First-principles data

[DFT-r2SCAN] PtCoGa [P-1]: volume = 14 Å³/atom
[mBEEF] Zr2V3Cr [R-3m], Ti substituting for V, 1 in 12 (remark: doubtful: it includes the strain energy of another functional's geometry): substitutional energy = 0.3 eV
[DFT (LDA)] TiBi [P4/nmm], sheet, 3 layers: density of states within about 0.2 eV of the Fermi energy = 0.835 states/eV per atom
[vdW-DF-cx] Co2ZnSi [Fm-3m]: Fermi velocity averaged over the Fermi surface = 2.644 10⁵ m/s
[DFT-r2SCAN] Al [P4132] (remark: doubtful): density of states within about 0.4 eV of the Fermi energy = 0.364 states/eV per atom
[DFT (LDA)] Rb2LiAlH6 [Fm-3m], (110) surface, 11.3 Å film (remark: doubtful: it includes the strain energy of another functional's geometry): γ_surf = 0.5 J m-2
[DFT-PBEsol] fergusonite LaNbO4 [C2/c], Ca substituting for La, 1 in 4 (remark: doubtful: the moment doesn't fit the electron count, so bands are partly filled on this k-mesh): total spin magnetic moment of the cell = 0.759 μ_B, largest on-site spin moment = 0.069 μ_B
[rev-vdW-DF2] ordered CdSn2Se0.5S2.5 [Amm2]: ΔEf = -0.5 eV/atom
[DFT (LDA)] K2LiRhH6 [Fm-3m]: Voigt–Reuss–Hill shear modulus = 21.07 GPa, modulus of elasticity (Hill average) = 53.16 GPa, elastic modulus C11 = 50.40 GPa, elastic modulus C12 = 30.58 GPa, elastic modulus C44 = 34.69 GPa, maximum zone-centre phonon frequency ω_max of the modelled cell = 1840 cm^-1
[DFT-r2SCAN] Ba2Zn [I4/mmm]: density of states within about 0.2 eV of the Fermi energy = 0.992 states/eV per atom, Fermi velocity averaged over the Fermi surface = 4.229 10⁵ m/s
[DFT (LDA)] NiO [R-3m]: largest on-site spin moment = 1.157 μ_B; vs measured: ordered moment = 2 μB (rhombohedral, for Ni, neutron diffraction)
[SevenNet-0+D3(BJ) (machine-learned potential)] Zn3Cd2S4Se [P1]: aggregate shear-wave velocity VS = 2.099 km s⁻¹, elastic Debye temperature θD = 250.1 K
[DFT-r2SCAN] Ca3ZnAl3Ge2 [P-62m], (10-10) surface, 12.1 Å film: WF = 2.8 eV
[DFT (LDA)] Hf2Se3 [R-3], S_Se center, 16.7% S: density of states within about 0.4 eV of the Fermi energy = 0.435 states/eV per atom
[DFT-PBEsol] Li2PdI6, Mg substituting for Li in a sheet, 1 in 8: calculated maximum gap around the Fermi energy = 0.694 eV, calculated occupied-unoccupied gap = 0.000 eV
[DFT-HSE06] YRhPtSi2 [Cmme], Zr_Y center, 1 in 6 (remark: doubtful: it includes the strain energy of another functional's geometry): substitutional energy = 1.0 eV
[PET-OMat-S (machine-learned potential)] Ta4B3Sn [P63/mmc], neutral V_B center (site 1 of 2), 48-atom cell, from the pure elements: energy of formation = 1.5 eV
[DFT (LDA)] Ta4Mo [I4/mmm], (101) surface, 9.5 Å film: WF = 3.4 eV
[BEEF-vdW] 1T-SiTe2: density of states within about 0.4 eV of the Fermi energy = 0.476 states/eV per atom
[r²SCAN+D3(BJ)] CaNbRh2 [P4/mmm], (110) surface, 4.4 Å film: γ_surf = 1.6 J m-2
[optB88-vdW] LaY4P5 [Immm] (remark: doubtful: it includes the strain energy of another functional's geometry): ΔEf = -1.7 eV/atom
[PET-MAD-S 1.6 (machine-learned potential)] Nb5Ir4Zn [P4/mmm], Ta substituting for Nb (site 2 of 3), 1 in 20: substitutional energy = -0.1 eV
[MACE-MPA-0 (machine-learned potential)] BaPt2Al2 [P4/nmm] (remark: without LO-TO splitting): highest-frequency Γ mode without LO–TO splitting = 273 cm^-1
[DFT-PBEsol] V2WPd12 [I4/m]: density of states within about 0.4 eV of the Fermi energy = 0.924 states/eV per atom, mixing energy relative to VPd4 and WPd4 in the I4/m structure = -0.376 meV atom⁻¹